PtNi5Al6 in P4/mmm, neutral Al vacancy (site 2 of 3), 48-atom supercell by DFT (PBEsol) → average DOS within approximately ±0.4 eV of the Fermi level 0.421 states/eV per atom